VZr2Se6 (P-31m, #162) by HSE06+D3(BJ) (remark: doubtful: the run may have ended in a false, metastable or unconverged electronic or spin state) -> calculated band gap E_g 0.0 eV
Li2SiS3 (Cc, #9) by HSE -> calculated band gap E_g 4.3 eV
CaRhNi (Imma, #74) by AM05 -> calculated band gap E_g 0.0 eV
MnS (manganous sulfide) (Cmc21, #36) by B3PW91 -> calculated band gap E_g 3.7 eV
Ag2HgSnS2Se2 (Fmm2, #42), -1.2% (001) biaxial strain by HSE -> calculated band gap E_g 0.7 eV
CoCu2In (P4/mmm, #123), in the PdCu2In lattice by HSE -> calculated band gap E_g 0.0 eV
Cr2Tl (I4/mmm, #139) by SCAN -> calculated band gap E_g 0.0 eV
KLuSe2 (P-3m1, #164), -2% (10-10) biaxial strain by RS-DDH -> calculated band gap E_g 3.2 eV
PdAgN2 (R-3m) by DFT-LDA -> calculated band gap E_g 0.0 eV
Ga3Al3Sb5As (P3m1, #156) by WC (remark: doubtful: the gap is so narrow that the bands may be crossed or inverted) -> calculated band gap E_g 0.1 eV
BaSr4N2Se2 (C2/m, #12), in the BaSr4N2S2 lattice by HSE -> calculated band gap E_g 1.6 eV
NbTi2Mo5 (I4/mmm), on the lattice of NbW2Mo5 by rev-vdW-DF2 -> calculated band gap E_g 0.0 eV